clean p(2×2)-reconstructed Ge(100) surface with asymmetric (buckled) dimers after uptake of 9.4 N atoms/nm², 1.28 nm² cell; r2SCAN+rVV10 (remark: a rebuilt layer, which a real surface needn't reach; from a provisional projection); mean ICOHP in the starting surface of the germanium–germanium back bonds that remain intact, surface Ge subsequently bonded to 3 added N: -4.73 eV; post-modification mean ICOHP of surviving Ge-Ge back bonds at surface Ge bonded to 3 added N: -5.18 eV
dimerized Si$_{0.5}$Ge$_{0.5}$(100) (2×1) with one Cl at each end of every dimer, after O adsorption at an areal density of 1.6 atoms per nm², 1.23 nm² cell; r2SCAN+rVV10 (remark: a rebuilt layer, which a real surface needn't reach; from a provisional projection; one random arrangement of the alloy); mean ICOHP in the starting surface of the germanium–germanium back bonds that remain intact, surface Ge subsequently bonded to 1 added O: -5.17 eV; post-modification mean ICOHP of surviving Ge-Ge back bonds at surface Ge bonded to 1 added O: -5.34 eV